{"compound": "wurtzite GaN", "space_group": "P6₃mc", "system": "Ca(Ga)-Hᵢ, charge 0, atom: Ca with 4 N at 2.22 to 2.28 Å, part of the defect", "method": "r2SCAN ΔSCF", "remark": "such values missed their lab check, which had only other elements", "Ca 2p binding energy minus that of calcium substituting for gallium in charge state -1 [eV]": 1.09, "Ca 2p initial-state CLS vs. Ca_Ga (q = -1) [eV]": 1.08, "Ca 2p XPS shift due to final-state effects (referenced to calcium substituting for gallium in the -1 charge state) [eV]": 0.01}
{"compound": "m-HfO₂", "system": "Ca(Hf)-V(O), charge 0, on the O site with 3 Hf at 2.04 to 2.14 Å, atom: Ca with 6 O at 2.19 to 2.34 Å, part of the defect", "method": "HSE06 ΔSCF on r2SCAN geometries", "remark": "such values missed their lab check, which had only other elements", "Ca 2p binding energy minus that of calcium substituting for hafnium in charge state -2 [eV]": 1.04}
{"compound": "2H-AlN", "system": "B(Al)-Ca(Al), charge -1, atom: Ca with 5 N at 2.20 to 2.77 Å, part of the defect", "method": "HSE06 ΔSCF on r2SCAN geometries", "remark": "such values missed their lab check, which had only other elements", "Ca 2p binding energy minus that of calcium substituting for aluminum in charge state -1 [eV]": 0.25}